The band of the bend of OH bonded to Hf and Si (the lower in wavenumber of 2 such; one mode per cell) at the reacting site before the step Hf-O-H* + SiH(NMe2)3 → Hf-O-SiH(NMe2)2* + HNMe2 (earlier: HfCl4 binds at O-H and loses Cl as HCl, then H2O replaces the grafted group's Cl with OH, releasing HCl (three times)) on (101)-oriented alpha-cristobalite SiO2 with 4.9 Q3 Si-OH surface sites per nm² (cell area 1.6 nm²) was studied in rev-vdW-DF2 (remark: not checked against measurements; less sure, as it couples to atoms that were held), where its infrared intensity (per cell, field normal to the surface) equals 27 km/mol.
Within r2SCAN+rVV10, the band of the bend of SiH bonded to Ge and two Si (2 modes per cell) at the reacting site before the step H* + H* → H2(g) (at the two atoms of one dimer (Si-H and Ge-H)) on (2×1)-reconstructed Si(001) with all other surface sites left bare (cell area 2.4 nm²) (remark: not checked against measurements) is found to have an infrared intensity (per cell, field normal to the surface) of 0.1 km/mol.